Calculated properties

OsAl (Pm-3m), iron substituting for aluminum by r²SCAN (remark: not checked against measurements) => solution energy (against bulk Fe and bulk Al) 0.90 eV
Ta4N5 (I4/m), interstitial germanium atom by RPBE on r2SCAN geometries (remark: not checked against measurements) => solution energy (against bulk Ge) 4.96 eV
hafnium diboride (P6/mmm), lithium substituting for hafnium, rich limits set by the pure elements or spontaneous vacancies, ignoring other compounds by RPBE on r2SCAN geometries (remark: not checked against measurements; may not be converged with the cell's size) => solution energy (Hf-rich, Li from bulk Li) 2.44 eV, solution energy (B-rich, Li from bulk Li) -0.49 eV
extra Sc atom in organosilicate glass (SiCOH) with one methyl group to each Si, charge +2, Fermi level at mid-gap, mean over cells' lowest sites by PBEsol on r2SCAN geometries (remark: not checked against measurements; the glass is a bond-switching model) => solution energy (against bulk Sc) 1.35 eV, solution energy (against a free Sc atom) -3.18 eV
vanadium disilicide (P6222), interstitial oxygen atom, most stable site, O next to 2 Si and 2 V, O taken from O2 gas by r²SCAN (remark: not checked against measurements) => solution energy (without zero-point energy) 0.18 eV, solution energy (with zero-point energy) 0.23 eV
zirconium disilicide (Cmcm), cobalt substituting for zirconium, rich limits set by the pure elements or spontaneous vacancies, ignoring other compounds by RPBE on r2SCAN geometries (remark: not checked against measurements) => solution energy (Zr-rich, Co from bulk Co) 2.54 eV, solution energy (Si-rich, Co from bulk Co) 0.87 eV
hafnium nitride (Fm-3m), beryllium substituting for hafnium, rich limits set by the pure elements or spontaneous vacancies, ignoring other compounds by PBEsol on r2SCAN geometries (remark: not checked against measurements) => solution energy (Hf-rich, Be from bulk Be) 2.34 eV, solution energy (N-rich, Be from bulk Be) 0.44 eV
V interstitial in a-Ni50Zr50, relaxed from the largest voids, mean over sites by PBEsol on r2SCAN geometries (remark: not checked against measurements; a learned potential made the glass) => solution energy (against bulk V) 0.65 eV, solution energy at the easiest hop's saddle (against bulk V) 1.49 eV
TiB2 (P6/mmm), Sn on B's site by optB86b-vdW on r2SCAN geometries (remark: not checked against measurements; may not be converged with the cell's size) => solution energy (against bulk Sn and bulk B) 8.74 eV
iridium oxide (P42/mnm), magnesium substituting for iridium, rich limits set by the pure elements or spontaneous vacancies, ignoring other compounds by optB86b-vdW on r2SCAN geometries (remark: not checked against measurements) => solution energy (Ir-rich, Mg from bulk Mg) -4.12 eV, solution energy (O-rich, Mg from bulk Mg) -6.96 eV
an extra Pt atom in hydrogenated amorphous silicon nitride (SiN:H) with 20% H, charge +1, Fermi level at mid-gap, mean over cells' lowest sites by PBEsol on r2SCAN geometries (remark: not checked against measurements; the glass is a bond-switching model; the glass settled further in some cells; charge or spin leaves the guest in some cells) => solution energy (against bulk Pt) 2.05 eV, solution energy (against a free Pt atom) -4.37 eV
tantalum disilicide (P6222), interstitial carbon atom, most stable site, C next to 2 Si and 1 Ta, C taken from CH4 with release of H2 by RPBE on rescaled r2SCAN geometries (remark: not checked against measurements) => solution energy (without zero-point energy) 4.71 eV, solution energy (with zero-point energy from r2SCAN) 4.20 eV
extra Sn atom in organosilicate glass (SiCOH) with one methyl group to three Si, charge 0, mean over cells' lowest sites by r2SCAN+rVV10 on r2SCAN geometries (remark: not checked against measurements; the glass is a bond-switching model) => solution energy (against bulk Sn) 2.17 eV, solution energy (against a free Sn atom) -1.22 eV
aluminum (Fm-3m), iridium at a substitutional site by PBEsol on r2SCAN geometries (remark: not checked against measurements) => solution energy (against bulk Ir) -1.79 eV
RuSi (Pm-3m), Be on Ru's site, rich limits set by the pure elements or spontaneous vacancies, ignoring other compounds by optB86b-vdW on r2SCAN geometries (remark: not checked against measurements) => solution energy (Ru-rich, Be from bulk Be) 2.19 eV, solution energy (Si-rich, Be from bulk Be) 1.59 eV
vanadium aluminum carbide (P63/mmc), iridium substituting for carbon by optB86b-vdW on r2SCAN geometries (remark: not checked against measurements) => solution energy (against bulk Ir and diamond) 5.33 eV